[r2SCAN shifted to the HSE06 gap] ordered Ge0.5Si0.5 (No. 12): refractive index along the b axis at 589 nm = 4.04, RI at 589 nm (along a) = 4.34, real part of the refractive index for E ∥ c at 589 nm = 4.61
[DFT-r2SCAN] hemimorphite (Zn4Si2O7(OH)2·H2O): volumetric mass density = 3.48 g/cm³ [measured: density 3.45 g/cm³ (hemimorphite)]
[r2SCAN+rVV10] RhSeBr (No. 12): Rh 4d electron count per atom (filled states) = 8.0, rhodium 4d band centre (filled states only, valence band top at zero) = -2.37 eV, Se 4p electron count per atom (filled states) = 4.1, selenium 4p band centre (filled states only, valence band top at zero) = -3.47 eV, Br 4p electron count per atom (filled states) = 5.3, bromine 4p band centre (filled states only, valence band top at zero) = -3.71 eV
[r2SCAN+rVV10] AmAtF (No. 129): DOS effective mass m_d* of the conduction band = 0.22 m₀, CB effective density of states at 300 K = 2.7e+18 per cm³, gap to the next-higher conduction band in the same spin channel = 0.40 eV, hole density-of-states effective mass = 42 m₀, 300 K effective density of valence-band states N_V = 6.7e+21 per cm³, valence-band separation E_v1 − E_v2 within the VBM spin channel = 0.00 eV
[r2SCAN+U] Ba3Hf2VO9 (No. 12): total magnetic moment per atom = 0.00 μB per atom
[DFT-HSE06] Nd4Ga2O9 (P21/c) (remark: 4f levels left out): theoretical band gap E_g = 5.18 eV
[DFT-r2SCAN] Ca2SnGeN4 (No. 31): DOS effective mass m_d* of the conduction band = 0.23 m₀, CB effective density of states at 300 K = 2.8e+18 per cm³, energy of the next conduction band above the lowest one = 1.97 eV, m_h* = 3.4 m₀, hole density-of-states effective mass = 6.4 m₀, 300 K effective density of valence-band states N_V = 4.1e+20 per cm³
[DFT-r2SCAN] Ca2Au3InAl4 (No. 115): reflectivity at 450 nm = 52 %, reflectivity at 550 nm = 56 %, reflectivity at 633 nm = 62 %, reflectivity at 650 nm = 63 %
[r2SCAN shifted to the HSE06 gap] CaLaMgNbO6 (No. 8): zero-frequency electronic refractive index = 2.06, high-frequency dielectric constant ε_∞ = 4.24, RI at 589 nm = 2.10, long-wavelength Δn = 0.035, birefringence Δn at 589 nm = 0.037, reciprocal dispersive power = 32
[DFT-r2SCAN] La2Pd3Ga (No. 69): EFG tensor eigenvalue V_zz for Ga = 11.8 ×10²¹ V/m², quadrupole asymmetry parameter for gallium = 0.12, Ga quadrupolar coupling magnitude = 48.9 MHz, highest Ga NQR frequency = 24.5 MHz
[r2SCAN+rVV10] ZnAl2Br8 (No. 12): hole mass along the b-axis = 1.4 m₀, hole effective mass at 3° from the c axis = 4.9 m₀, hole effective mass at 3 degrees from the direction perpendicular to the bc plane = 14 m₀
[DFT-r2SCAN] Y2HfAs3 (No. 164): ε_1 at 633 nm = 7.6, ε″(633 nm) = 6.5
[DFT-r2SCAN] Sr2Ca2Ni3C5 (C2/m): Ni 3d electron count per atom (filled states) = 8.8, band center ε_3d − E_F of occupied Ni states = -2.12 eV, C 2p electron count per atom (filled states) = 3.5, band center ε_2p − E_F of occupied C states = -4.75 eV
[DFT-r2SCAN] BaMg2(AsO4)2 (No. 148): energy separation between the two highest valence bands = 0.00 eV
[DFT-r2SCAN] La2Mg4NiIr (No. 38): DOS at the Fermi level = 0.63 per eV per atom
[r2SCAN+rVV10] NaNpH2Cl8 (No. 2): opposite-spin valence band edge below the VBM = 0.86 eV, opposite-spin CBM relative to the overall CBM = 0.70 eV
[DFT-r2SCAN] Rb4PuF10 (No. 83): DOS effective mass m_d* of the conduction band = 8.9 m₀, CB effective density of states at 300 K = 6.7e+20 per cm³, gap to the next-higher conduction band in the same spin channel = 0.00 eV, energy offset to the CBM of the other spin channel = 1.48 eV, hole density-of-states effective mass = 24 m₀, 300 K effective density of valence-band states N_V = 3e+21 per cm³
[DFT-r2SCAN] LaPdAl4 (No. 51): ΔE_f = -0.57 eV atom⁻¹
[DFT-r2SCAN] Y3Ag4Al4 (No. 71): nearest-neighbour bond length d(Ag–Al) = 2.62 angstrom, nearest-neighbour bond length d(Y–Al) = 3.16 angstrom, nearest-neighbour bond length d(Y–Ag) = 3.17 angstrom
[DFT-r2SCAN] Fe6BP2 (No. 189): volume scaling exponent of the magnetic moment = 1.09, inverse volume compressibility = 199 GPa
[DFT-r2SCAN] NiPt3 (No. 47): shortest Pt–Pt bond length = 2.64 angstrom, nearest-neighbour bond length d(Ni–Pt) = 2.69 angstrom
[DFT-r2SCAN] ordered YIn0.2Al0.8 (No. 123) (remark: metallic, and in good metals electrons carry most of the heat): ratio of bulk modulus to shear modulus = 1.93, longitudinal acoustic velocity = 4.87 km/s, sound velocity v_T (shear mode) = 2.70 km/s, average speed of sound = 3.01 km/s, Debye temperature = 310 K, minimum lattice thermal conductivity = 0.69 W/(m·K)
[DFT-r2SCAN] Ag2Au5 (No. 15): ρλ along the worst axis = 12.0 ×10⁻¹⁶ Ω m²
[DFT-r2SCAN] Ce6Ru2Hg (No. 12): mean Bader basin volume V_Bader of Ce = 23.5 Å^3, mean Bader basin volume V_Bader of Ru = 23.2 Å^3, mean Bader basin volume V_Bader of Hg = 35.8 Å^3
[r2SCAN+U shifted to the HSE06 gap] K3HgNi2F9 (P-3m1): zero-frequency electronic refractive index = 1.54, high-frequency dielectric constant ε_∞ = 2.38, RI at 589 nm = 1.56, long-wavelength Δn = 0.010, birefringence Δn at 589 nm = 0.010, reciprocal dispersive power = 47
[r2SCAN+U] Ag3FeBr2F6 (No. 5): saturation magnetisation μ_0M_s = 0.17 T, spin polarisation at the Fermi level = 99 %
[r2SCAN+rVV10] C15H10Br4N2 (No. 2): theoretical direct band gap = 2.49 eV
[r2SCAN+U] Mg2FeTa2O8 (C2/c): opposite-spin valence band edge below the VBM = 1.21 eV, opposite-spin CBM relative to the overall CBM = 0.27 eV
[DFT-r2SCAN] Y3Al11 (No. 71): unscreened free-electron (Drude) plasma energy = 4.03 eV, lowest bare plasma energy over all polarisations = 3.80 eV, lowest plasmon excitation energy = 14.56 eV, plasmonic figure of merit −ε′/ε″ at 633 nm = 0.21, solar absorptivity of the opaque material = 32 %, luminous transmittance T_lum for a 10 nm thin film = 14 %
[DFT-r2SCAN] LaFeSi2 (No. 166): absorption cross section per particle volume (C_abs/V) for a small sphere immersed in water, 400 to 700 nm = 17 μm²/μm³, absorption cross section per particle volume (C_abs/V) for a small sphere immersed in water, 700 to 1350 nm = 6.4 μm²/μm³
[DFT-r2SCAN] Sc3Zr4Al (No. 71) (remark: metallic, and in good metals electrons carry most of the heat): ratio of bulk modulus to shear modulus = 1.90, longitudinal acoustic velocity = 5.30 km/s, sound velocity v_T (shear mode) = 2.95 km/s, average speed of sound = 3.28 km/s, Debye temperature = 344 K, minimum lattice thermal conductivity = 0.77 W/(m·K)
[DFT-r2SCAN] Sc2MgHf (No. 123) (remark: metallic, and in good metals electrons carry most of the heat): carrier thermal conductivity at 300 K according to the Wiedemann–Franz law = 13 W/(m·K), ratio of bulk modulus to shear modulus = 1.68, longitudinal acoustic velocity = 4.66 km/s, sound velocity v_T (shear mode) = 2.68 km/s, average speed of sound = 2.98 km/s, Debye temperature = 310 K, minimum lattice thermal conductivity = 0.68 W/(m·K)